Calculated properties

According to HSE06, Mg3BN3 (P4/mmm) (under biaxial strain of +1.6% in the (001) plane, other dimensions fixed) has a theoretical E_gap of 1.2 eV. At the PBEsol level, SnHfO4 (Pmmm) (on the lattice of SnGeO4) (remark: without LO-TO splitting) shows a maximum zone-center phonon frequency (no LO-TO splitting) of 932 1/cm. According to PBEsol, Hf2TiZr6Ag3 (Cmmm) ((001) in-plane biaxial strain of +3%) has a min. optical phonon freq. at Γ (imag. as negative) of 74.11 1/cm. At the MS-B86bl level, CaGa2Si2 (P-3m1) shows a density of states within about 0.2 eV of the Fermi energy of 0.169 states/eV per atom. At the SG4 level, Mg4NbO5 (I4/m) shows a cell volume per atom of 10 Å3/atom. According to PBEsol, SrPtPdZn (R3m) has a ΔHf of -0.6 eV/atom. According to SevenNet-0+D3(BJ) (machine-learned potential), TiAs2O6F2 (P-3m1) (remark: without LO-TO splitting) has a maximum zone-center phonon frequency (no LO-TO splitting) of 973 1/cm. According to PET-OMat-S (machine-learned potential), La2Ta3NbRu6 (I4mm) has a Hill-averaged shear modulus GH of 56.19 GPa, an aggregate Young's modulus Y (VRH) of 150.0 GPa, a maximum zone-centre vibrational frequency of the computational cell of 233.1 1/cm, a VRH Poisson's ratio of 0.335, a longitudinal wave velocity of the polycrystalline aggregate of 4.427 km/s and a polycrystalline shear wave velocity of 2.207 km/s. According to BEEF-vdW, WMoGe2Si2 (Cm) (remark: doubtful: it includes the strain energy of another functional's geometry) has a ΔHf of -0.2 eV/atom. According to PBEsol, HfNbO4 (I41md) (remark: doubtful: two programs disagree under PBEsol) has a ΔHf of -3.0 eV/atom. According to PET-OMAD-S (machine-learned potential), Ir3PtCu4 (P4/mmm) has a min. optical phonon freq. at Γ (imag. as negative) of 48.65 1/cm. At the HSE06 level, Mg2Cd2S3Se (R3m) (remark: without LO-TO splitting) shows a maximum zone-center phonon frequency (no LO-TO splitting) of 375 1/cm. At the MACE-MPA-0 (machine-learned potential) level, InAgCu2Sn8 (I4/mmm) shows a min. optical phonon freq. at Γ (imag. as negative) of 26.37 1/cm. At the r2SCAN level, Zr3PdPt2Zn3In3 (Imm2) (pressurized to 10 GPa) (remark: without LO-TO splitting) shows a maximum zone-center phonon frequency (no LO-TO splitting) of 230 1/cm. At the r2SCAN level, Mg3ZnO (Pm-3m) shows a min. optical phonon freq. at Γ (imag. as negative) of 154.2 1/cm. According to r2SCAN, Nb (Im-3m) has a K0 of 174 GPa. In the lab, it shows a bulk modulus of 169 GPa (298 K, isothermal, ultrasonic). At the PBEsol level, Ir2RhCu (I-4m2) shows a K0 of 307 GPa. According to PET-OMAD-S (machine-learned potential), RhPSe (P213) has a Hill-averaged shear modulus GH of 89.41 GPa, an aggregate Young's modulus Y (VRH) of 224.0 GPa, an elastic stiffness constant C11 of 306.1 GPa, an elastic stiffness constant C12 of 73.19 GPa, an elastic stiffness constant C44 of 74.84 GPa and a VRH Poisson's ratio of 0.253. At the HSEsol level, MnPdNi10 (C2/m) shows a density of states within about 0.4 eV of the Fermi energy of 0.258 states/eV per atom, a spin polarisation near the Fermi level of -17.66 % and a highest spin magnetic moment among all atomic sites of 3.933 μB. At the MACE-MPA-0 (machine-learned potential) level, Sc4Co (I4/m) (-0.5% biaxial strain in the (100) plane) shows a min. optical phonon freq. at Γ (imag. as negative) of 96.98 1/cm. At the r2SCAN level, Ni5Ge (Cmmm) shows a min. optical phonon freq. at Γ (imag. as negative) of 165.1 1/cm. According to PBEsol, AcScSeO6 (P312) (remark: without LO-TO splitting) has a maximum zone-center phonon frequency (no LO-TO splitting) of 672 1/cm. At the PET-OMAD-S (machine-learned potential) level, Sr2Ca2Mg2P2BiSb (Cm) shows a cell volume per atom of 28 Å3/atom. According to HSE06, LaIrAs (I41md) ((100) in-plane biaxial strain of +1%) has a density of states within about 0.2 eV of the Fermi energy of 0.397 states/eV per atom, an E_strain of 0.623 meV atom⁻¹ and an average of the two in-plane principal stresses (tension taken as positive) of 0.965 GPa. According to HISS, Mg2Sn2P3As (C2) (+1.5% biaxial strain in the (001) plane) has a min. optical phonon freq. at Γ (imag. as negative) of 90.82 1/cm. At the HSE06 level, Nb4C3 (R3m) shows a density of states within about 0.2 eV of the Fermi energy of 0.224 states/eV per atom. At the PBEsol level, LaPtAl4Ge2 (R-3m) shows a min. optical phonon freq. at Γ (imag. as negative) of 61.98 1/cm. According to PBEsol, CsK4Cl5 (Immm) has a static dielectric constant of 6. According to HSE06, TaIrPtNi (I-4m2) has a density of states within about 0.2 eV of the Fermi energy of 0.429 states/eV per atom and a mean Fermi velocity ⟨vF⟩ of 5.244 10⁵ m/s. According to HSE06, TiCd2Sn (P4/mmm) has a density of states within about 0.2 eV of the Fermi energy of 0.323 states/eV per atom, a mean Fermi velocity ⟨vF⟩ of 6.339 10⁵ m/s, a Hill-averaged shear modulus GH of 40.00 GPa, an aggregate Young's modulus Y (VRH) of 103.8 GPa, an elastic stiffness constant C11 of 146.9 GPa and an elastic stiffness constant C12 of 63.97 GPa. According to HSE06, VPd7 (I4/mmm) has a ΔHf of -0.2 eV/atom. According to WC, KAuSe (Pnma) (remark: doubtful: it includes the strain energy of another functional's geometry) has a ΔHf of -0.7 eV/atom.